DFT results

4H-SiC in P63mc, Be on Si's site, in its lowest form at each charge / HSE06 hybrid DFT (remark: not checked against measurements) / relaxation volume ΔV_rel of the -2 charge state, Fermi energy at the valence band edge -0.5 Å3 / relaxation volume for q = -2, E_F at the CBM -1.3 Å3 / formation energy shift per percent of tensile biaxial (001) strain, q = -2, at E_F = E_V 77 meV/% / strain derivative of the defect formation energy under uniaxial tension along [100], charge state -2, Fermi level at the VBM 31 meV/%
aqueous [Ga(HO2)2(H2O)4]⁺, octahedral, singlet, ligand bound by 2 O, protonated at O ×2; ligand, in any protonation state: peroxide / ωB97M-V/SMD//B3LYP-D4 with no outer waters / IAO net charge q(Ga) 1.32 e / avg. IAO charge on a bound HO2 ligand -0.55 e / average intrinsic atomic orbital (IAO) charge per coordinated water molecule 0.20 e / partial charge on the most positive H atom from intrinsic atomic orbital analysis 0.446 e
SiH3Cl adsorbed on Si-terminated TiSi(210) (axes b < c < a) / rev-vdW-DF2 / change in zero-point energy upon adsorption 0 eV / adsorbate net charge from Bader charge analysis -0.72 e / adsorption-induced work function shift Δφ for a surface area of 0.97 nm² per adsorbate 0.16 eV / largest harmonic frequency of the adsorbed species 2150 cm^-1
Mn at the coherent interface of Cu(111) with two sheets of h-BN, one solute atom per 0.66 nm², matched at 1:1 surface cells, rotated by 0°, BN strained by 0.7% and 0.7% / RPBE+D4 (remark: the same calculation in r2SCAN missed its lab check; an idealized interface, with no sites tried inside the BN; includes a transfer of charge that parted faces wouldn't have) / solute-induced change in the work of separation per solute atom in the Rice-Wang model, solute on the BN side after fracture (negative = embrittling) 2.92 eV
an isolated pair of neutral Mn and Hf atoms, lowest electronic state found, relative to the separate atoms / scalar-relativistic ωB97M-V (remark: not checked against measurements) / energy relative to the separated atoms at R = 0.7 Å 651.9 eV / energy relative to the separated atoms at R = 0.8 Å 361.9 eV / energy relative to the separated atoms at R = 0.9 Å 205.8 eV
gaseous MoCl2(NCMe)2, name: bis(acetonitrile)dichloromolybdenum / binary-encounter-Bethe (BEB) theory on Hartree-Fock orbitals with an ωB97M-V threshold (remark: not checked against measurements; Hartree-Fock's electronic state may differ from DFT's) / total electron-impact ionization cross section Q_ion(8 eV) 0.185 Å² / total electron-impact ionization cross section Q_ion(10 eV) 0.646 Å² / total electron-impact ionization cross section Q_ion(12 eV) 2.36 Å² / total electron-impact ionization cross section Q_ion(15 eV) 5.53 Å² / total electron-impact ionization cross section Q_ion(20 eV) 10.7 Å² / total electron-impact ionization cross section Q_ion(30 eV) 18.1 Å²
amorphous In-Ga-Zn oxide (In:Ga:Zn = 10:1:1), O atom (bonded to 4 In at 2.13 to 2.24 Å), defect-free, quenched sample 4 / HSE06 on r²SCAN geometries (remark: such values missed their lab check; a learned potential made the glass) / ¹⁷O C_Q -0.95 MHz
the gas-phase dissociative ionization e⁻ + PbI4 → PbI3⁺ (rearranged) + I + 2 e⁻ / ωB97M-V//ωB97X-D3(BJ) (remark: not checked against measurements) / thermochemical onset at 0 K 9.27 eV
monoclinic Pd2Ca5 in C2/c, no. 15, r2SCAN-relaxed structure, b < c < a / HSE06 + Boltzmann transport with a constant mean free path (remark: not checked against measurements) / three-axis-averaged transverse orbital Δρ/ρ(0) at Bℓ = 100 T nm (ℓ the mean free path) 5.4 % / three-axis-averaged transverse orbital Δρ/ρ(0) at Bℓ = 1000 T nm (ℓ the mean free path) 100 % / three-axis-averaged longitudinal orbital magnetoresistance at Bλ = 100 T·nm 3.2 % / three-axis-averaged longitudinal orbital magnetoresistance at Bλ = 1000 T·nm 53 %
fluorinated rutile SnO2(110) with 4.7 terminal F/nm² and 4.7 bridging F/nm², plus 4.7 adsorbed HF/nm², removal of one surface atom as SnF4(g), 1.29 nm^2 surface supercell / rev-vdW-DF2//r²SCAN+rVV10 (remark: not checked against measurements; a rebuilt layer, which a real surface needn't reach; an upper bound; sensitive to the slab's thickness) / removal energy at the easiest site found, with any ligands taken from the surface 1.21 eV
TS1 structure on the aqueous-phase pathway for Si–O scission of Si(OH)2F-OSi(OH)3 (a molecular model of SiO2) by the NH2O⁻ anion, 3 further explicit waters, etchant at 1 mol/L, associative path; at this point: Si-O forms and H transfer / B3LYP-D4/C-PCM / distance between the central Si and the leaving O 1.639 Å / magnitude of the unstable-mode frequency 181 cm^-1 / length of the forming Si–O bond 2.336 Å / angle between the forming bond and the leaving-group bond 85 degrees
isolated neutral O–Ca diatomic system, most stable electronic state found, E = 0 for the dissociated atoms / scalar-relativistic LDA (remark: not checked against measurements) / energy relative to the separated atoms at R = 0.8 Å 69.26 eV / energy relative to the separated atoms at R = 0.9 Å 37.84 eV / energy relative to the separated atoms at R = 1 Å 20.44 eV / energy relative to the separated atoms at R = 1.1 Å 10.44 eV / energy relative to the separated atoms at R = 1.2 Å 4.218 eV / energy relative to the separated atoms at R = 1.3 Å 0.035 eV
Si(110), with one H on each top Si atom, O atom (in C2H5O2; bonded to C, and to Si of the surface) of reacted acetic acid (turned into C2H5O2 (with H from the slab, on Si)), coverage 0.80 per nm² / r²SCAN on r²SCAN+rVV10 geometries (remark: other products may be lower) / Bader charge on O in the ground state -1.39 e / Bader charge on O in the core-hole state, including the charge of the hole -0.82 e / increase in the adsorbate's Bader electron population with the core hole (an overestimate of the charge transfer) 0.21
orthorhombic PdTiGe in Pnma, no. 62, r2SCAN-relaxed structure, b < a < c / DFT (PBEsol) / G/A (ballistic) across (111) 0.0633 ×10¹⁵ S/m²
amorphous InGaZnO_x (In/Ga/Zn molar ratio 1/3/2), Zn atom (bonded to 4 O; to 5 O without the defect; 2.28 Å from the defect) at an O vacancy (charge 0; the missing O was bonded to 1 In, 1 Ga and 2 Zn; nearest metals Ga at 1.5 Å, Zn at 1.5 Å, Zn at 2.3 Å, In at 2.7 Å and Ga at 3.4 Å) / HSE06 on r²SCAN geometries (remark: such values missed their lab check; a learned potential made the glass) / ⁶⁷Zn quadrupole coupling C_Q (eQV_zz/h) 27.4 MHz
amorphous InGaZnO_x (In/Ga/Zn molar ratio 1/1/4), O atom (bonded to 4 Zn; 3.28 Å from the defect) at an O vacancy holding two H (charge +2; as one H on metal and a hydroxyl; the missing O was bonded to 1 Ga and 2 Zn; nearest metals Ga at 1.8 Å, Zn at 1.9 Å, Zn at 2.9 Å, Ga at 3.3 Å and Zn at 3.4 Å) / LAK on r²SCAN geometries (remark: such values missed their lab check; a learned potential made the glass) / ¹⁷O C_Q 1.31 MHz
transition state for gas-phase ligand exchange between BCl3 and SiH2Cl2 to give BHCl2 and SiHCl3, singlet-state reaction / ωB97X-D3(BJ) / abs(ν_imag) 154 cm^-1 / additional inter-reactant B–Si bond distance 2.50 Å / B-Si MBO (additional reactant–reactant bond) 0.15 / Hirshfeld partial charge summed over the first reactant's atoms -0.11 e
amorphous InGaO_x (In/Ga = 1/2), O atom (bonded to 3 Ga; 1.79 Å from the defect) at an O vacancy holding two H (charge +2; as one H on metal and a hydroxyl; the missing O was bonded to 1 In and 2 Ga; nearest metals Ga at 1.8 Å, In at 2.1 Å, Ga at 2.2 Å, In at 3.3 Å and Ga at 3.6 Å) / r2SCAN meta-GGA (remark: such values missed their lab check; a learned potential made the glass; the structure isn't a minimum in HSE06) / ¹⁷O C_Q -4.29 MHz / electric field gradient asymmetry parameter 0.73
gas-phase reaction SiHCl3 + CH3OH → SiHCl2OCH3 + HCl / ωB97M-V//ωB97X-D3(BJ) / enthalpy change from reactants to products at 298 K -27.5 kJ mol⁻¹ / ΔG of reaction at 100 °C and 1 bar -22.9 kJ mol⁻¹ / ΔG of reaction at 200 °C and 1 bar -21.4 kJ mol⁻¹ / ΔG of reaction at 300 °C and 1 bar -19.8 kJ mol⁻¹ / ΔG of reaction at 400 °C and 1 bar -18.3 kJ mol⁻¹
aqueous conversion of [Ni(C4H4O5)(H2O)5] (octahedral, triplet, ligand bound by 1 carboxyl O, protonated at alcohol O) to [Ni(C4H4O5)(H2O)3] (octahedral, triplet, ligand bound by 1 alcohol OH and 2 carboxyl O, protonated at coordinated alcohol O), balanced by liquid water; ligand, in any protonation state: L-malate / PBE0-D3(BJ)/SMD//B3LYP-D4 with no outer waters (remark: not checked against measurements) / standard Gibbs energy change at 25 °C -10.9 kJ mol⁻¹
layered hexagonal GaN alloyed with Sc (8.33% of the cation sublattice), flat layers imposed, pinned to the wurtzite polymorph's (0001) surface mesh, biaxial in-plane strain of +1%, cation disorder from a single Ga44Sc4N48 SQS / HSE06 on r²SCAN+rVV10 geometries (remark: not checked against measurements) / top of the valence band relative to that in the wurtzite film after aligning at the anion sites 0.47 eV / bottom of the conduction band relative to that in the wurtzite film after aligning at the anion sites 0.29 eV
α-Al2O3, (Ga(Al) + V(Al)) complex, charge -3, atom: Ga with 6 O at 1.80 to 2.18 Å, part of the defect / PBEsol ΔSCF on r²SCAN geometries (remark: such values missed their lab check, which had only other elements) / Ga 2p binding energy minus that of gallium substituting for aluminum in charge state 0 -1.10 eV
Σ35 (513)[11-2] symmetric tilt grain boundary in rock-salt ZrN / DFT (PBEsol) (remark: not checked against measurements) / grain boundary energy per unit area 2.448 J/m²
ZrO2 (polar orthorhombic Pca2₁) doped with Gd on 6.25% of the cation sublattice and charge-balanced by vacancies on 1.56% of O sites, (001) layer, -2% biaxial strain, one quasi-random Zr30Gd2O63 structure, lowest polarization-inversion path found with no constraint on the path, 32 formula units / HSE06 on r²SCAN+rVV10 geometries (remark: 4f levels left out) / calculated band gap (at the transition state) 5.4 eV